| Crystal | Symmetry | Theory | States at the Fermi level [per eV per atom] |
|---|---|---|---|
| Fe5MnHf2B2 | No. 127 | DFT-r2SCAN | 0.49 |
| Pt4La2LiGe3 | No. 115 | DFT-r2SCAN | 0.47 |
| Cu2Au4Al | I4/mmm | DFT-r2SCAN | 0.30 |
| IrNiHf | No. 194 | DFT-r2SCAN | 0.54 |
| Ta2Ti3C4 | No. 12 | DFT-r2SCAN | 0.28 |
| SnGa6Zn | No. 123 | DFT-r2SCAN | 0.42 |
| Cu6Pd12Se | No. 148 | DFT-r2SCAN | 0.83 |
| HfMn4Ga | F-43m | DFT-r2SCAN | 0.57 |
| CoHf2 | No. 227 | DFT-r2SCAN | 0.80 |
| Pd5Nb | No. 155 | DFT-r2SCAN | 0.91 |
| Mn5TaTi4 | No. 123 | DFT-r2SCAN | 0.71 |
| La3Ir2Cu4 | C2/m | DFT-r2SCAN | 0.47 |
| Zn5Pt3Y2 | No. 36 | DFT-r2SCAN | 0.40 |
| Rh5YAs2 | No. 71 | DFT-r2SCAN | 0.63 |
| Zn5Ca2Ge | No. 63 | DFT-r2SCAN | 0.52 |
| GaZn4Ba5 | No. 123 | DFT-r2SCAN | 0.67 |
| SrCu | P63/mmc | r2SCAN+rVV10 | 0.50 |
| PuIr3B2 | P6/mmm | DFT-r2SCAN | 0.32 |
| IrZrSc3 | No. 12 | DFT-r2SCAN | 0.92 |
| AlPt5Nb | No. 123 | DFT-r2SCAN | 0.22 |
| CuMgSc4 | No. 123 | DFT-r2SCAN | 0.73 |
| BaMgTl | P4/nmm | DFT-r2SCAN | 0.65 |
| In3Mg | No. 123 | DFT-r2SCAN | 0.43 |
| La2PdPt4Ge3 | P-4m2 | DFT-r2SCAN | 0.57 |